First-principles data

1. Cs₂SrYbSb₂ (P4̄m2): r2SCAN+rVV10 electron effective mass m* 0.34 m_0
2. SrCa₂Si₃O₉ (P1̄): DFT (r2SCAN) electron effective mass m* 0.47 m_0